Simulation summary

step from cyclo[CCHCH2CH(O)CHCH]* and O* (initial state) to cyclo[CCHCHCH(O)CHCH]* and OH* (final state) on the Ru(10-15) facet; RPBE//rev-vdW-DF2 (remark: not checked against measurements); reaction energy (each species adsorbed separately): -0.24 eV
clean TiN (100) facet, reaction [C4H7O]* + MoCl5 → Cl* + [C4H7O]MoCl4* at a full inhibitor layer of butanal (bound by butanal → C4H7O* + ½ H2; 5.6 per nm²), less one molecule per cell,, slab cell with a surface area of 1.78 nm²; r2SCAN+rVV10 (remark: not checked against measurements; in the adsorbed product the ligand only bridges to the surface; other bonds change too); reaction energy (from the separated reactants to the adsorbed products): -3.34 eV
amorphous Si36N22C28H54 (SiCN:H, [H] = 39 at.%), reaction Si-H + HBr → Si-Br + H2 of one molecule with one Si-H bond, mean value for 3 representative bonds; r2SCAN+rVV10 (remark: this method missed its lab check on reaction energies; the glass is a bond-switching model); reaction energy (from the free gas and the empty glass, with the by-product removed to the gas, negative if favourable): -0.79 eV
splitting of chemisorbed Al(CH3)I2 into adsorbed Al(CH3)I and an iodine adatom on Al-terminated θ-CuAl2(001); r2SCAN+rVV10//rev-vdW-DF2 (remark: this method puts whole depositions too far uphill); reaction energy (each species adsorbed separately): -0.11 eV
HCO* → CH* + O* on Ni(111); rev-vdW-DF2 (remark: not checked against measurements); reaction energy (each species adsorbed separately): -0.52 eV
CH2NH* → CHNH* + H* on Cu(111); rev-vdW-DF2 (remark: not checked against measurements); reaction energy (each species adsorbed separately): 0.47 eV
amorphous Si3N4 with 4.3 NH2 and 4.3 NH per 100 Å² of surface, reaction N-H* + Ru(tmm)(CO)3 → N-Ru(CO)3(tmm·H)* (Ru(tmm)(CO)3 = tricarbonyl(trimethylenemethane)ruthenium) at a full inhibitor layer of CF3COOH (bound by CF3COOH + NH2* → C2O2F3* + NH3; 3.4 per nm²), less one molecule per cell,, slab cell with a surface area of 1.16 nm²; optB88-vdW//r2SCAN+rVV10 (remark: not checked against measurements; its edge-sharing tetrahedra may be unusually reactive; one patch of a glass that a learned potential made; the slab has a lower form); reaction energy (from the separated reactants to the adsorbed products): -0.21 eV
amorphous HfO2 with 6.7 OH per nm², reaction O-H* + Ru(EtCp)2 → O-Ru(EtCp)* + EtCpH (Ru(EtCp)2 = bis(ethylcyclopentadienyl)ruthenium) at a full inhibitor layer of trimethoxy(propyl)silane (bound by Si(nPr)(OMe)3 + H* → SiC5H13O2* + CH4O; 2.5 per nm²), less one molecule per cell,, 1.19 nm² cell; HSE06-D3(BJ)//r2SCAN+rVV10 (remark: not checked against measurements; a surface atom is drawn up, over an unknown barrier; one patch of a glass that a learned potential made); reaction energy (from the separated reactants to the adsorbed products): 1.90 eV
reaction Ir(Cp)* + O* → Ir* + cyclo[CH(O)CHCHCHCH]* on Ir(111); rev-vdW-DF2 (remark: this method puts whole depositions too far uphill); reaction energy (each species adsorbed separately): 1.01 eV
the reaction H2* → 2 H* on Mo(110) precovered with 6.2 Br per nm², 1.12 nm² cell; optB88-vdW//rev-vdW-DF2 (remark: not checked against measurements); reaction energy (each species adsorbed separately): -0.89 eV
surface reaction CH2CHCHCHO(ads) + O(ads) → CH2CHCHCO(ads) + OH(ads) on Rh(111); optB88-vdW//rev-vdW-DF2 (remark: not checked against measurements); reaction energy (each species adsorbed separately): 0.04 eV
the reaction SiH2Cl2* → SiH2Cl* + Cl* on Si/Ti-terminated Ti5Si3(0001); RPBE//rev-vdW-DF2 (remark: not checked against measurements; its magnetic state may differ from rev-vdW-DF2's; the program warned about an electronic state); reaction energy (each species adsorbed separately): -1.35 eV
a-Al2O3 slab with 7.2 surface OH per nm², reaction O-H* + MoCl5 → O-MoCl4* + HCl at a full inhibitor layer of CF3C2H4SH (bound by CF3C2H4SH + OH* → C3H4SF3* + H2O; 2.7 per nm²), slab cell with a surface area of 1.11 nm²; optB88-vdW//r2SCAN+rVV10 (remark: not checked against measurements; one patch of a glass that a learned potential made; other bonds change too; the slab has a lower form); reaction energy (from the separated reactants to the separated products): -0.62 eV
Pt(111) with 0.9 Cl per nm² on its terrace, etch step *PtCl + *Cl → PtCl2(g) (the Pt is an adatom, and takes Cl from the terrace), 1.07 nm² cell; rev-vdW-DF2//r2SCAN+rVV10 (remark: not checked against measurements; its electronic state is in doubt); reaction energy (to the adsorbed products, before desorption): 0.08 eV; reaction energy (to the adsorbed product in its lowest form found): -0.19 eV
CH3C(CH2)NH2* → CH3C(CH2)NH* + H* on the Si-terminated NiSi2(111) surface; r2SCAN+rVV10//rev-vdW-DF2 (remark: not checked against measurements); reaction energy (each species adsorbed separately): -0.39 eV
reaction chd* → cyclo[CH2CHCHCHCHCH]* + H* on Si-terminated Mo3Si(110), chd: 1,3-cyclohexadiene; r2SCAN+rVV10//rev-vdW-DF2 (remark: not checked against measurements); reaction energy (each species adsorbed separately): 0.11 eV
the reaction SiH2F* → SiHF* + H* on Co/Si-terminated CoSi(100); rev-vdW-DF2 (remark: not checked against measurements); reaction energy (each species adsorbed separately): 0.25 eV
breakdown of CoH(PF3)2 already adsorbed on cobalt (0001) into CoH(PF3)* and PF3*; rev-vdW-DF2 (remark: this method puts whole depositions too far uphill; a ligand is bound by another atom than usual); reaction energy (each species adsorbed separately): -0.33 eV
reaction AlH(N(CH3)2)2* → Al(N(CH3)2)2* + H* on Al/Rh-terminated RhAl(110); optB88-vdW//rev-vdW-DF2 (remark: this method puts whole depositions too far uphill); reaction energy (each species adsorbed separately): 0.11 eV
reaction RuO(OH)* → RuO2* + H* on Ru/Si-terminated CsCl-type RuSi(110); r2SCAN+rVV10//rev-vdW-DF2 (remark: this method puts whole depositions too far uphill; the surface itself rearranges); reaction energy (each species adsorbed separately): -0.05 eV
W(110) with its terrace covered by 8.0 F per nm², etch step *WOF + *F → WOF2(g) (the W is an adatom, and takes F from the terrace), A = 1.13 nm² per surface cell; RPBE//r2SCAN+rVV10 (remark: not checked against measurements; other bonds change too; the product is barely a minimum); reaction energy (to the adsorbed products, before desorption): 0.91 eV
elementary step AlBr2I* → AlBrI* + Br* at the Al/Sc-terminated (111) surface of Al3Sc; optB88-vdW//rev-vdW-DF2 (remark: this method puts whole depositions too far uphill); reaction energy (each species adsorbed separately): -0.07 eV
AlH(N(CH3)2)* → AlH* + N(CH3)2* on Al/Ir-terminated IrAl(110); rev-vdW-DF2 (remark: this method puts whole depositions too far uphill; a bond is so stretched that an adsorbate may be little more than its pieces); reaction energy (each species adsorbed separately): 0.85 eV
bare silicon (001) wafer surface, 2×1 reconstructed, reaction Sb (adatom) + Si (top layer) → Sb (top layer) + Si (adatom) (an adatom's exchange into the top layer), lateral cell area of 2.36 nm²; rev-vdW-DF2//r2SCAN+rVV10 (remark: not checked against measurements; a bare dimer is flat rather than buckled in some state; other bonds change too); reaction energy: 0.11 eV